## HfS3 (hafnium trisulfide) [P2_1/m, no. 11], ε = +1% along [010], all other strain components zero
r²SCAN+D3(BJ) results
strain energy: 0.980 meV per atom
uniaxial stress (+ tensile, − compressive): 1.671 GPa

## CdSnBi2 [P4/mmm]
DFT (PBEsol) results
formation enthalpy: 0.08 eV per atom

## Al4Ag2PtCo [P4mm, no. 99]
DFT (PBEsol) results
Hill-averaged shear modulus GH: 41.72 GPa
aggregate Young's modulus Y (VRH): 113.7 GPa
elastic stiffness coefficient c11: 191.0 GPa
elastic stiffness coefficient c12: 99.63 GPa
elastic stiffness coefficient c13: 127.9 GPa
elastic stiffness coefficient c33: 149.9 GPa

## Ni2La2O7 [Fd-3m, no. 227]
LDA+U results
volume per atom: 11.5 A^3/atom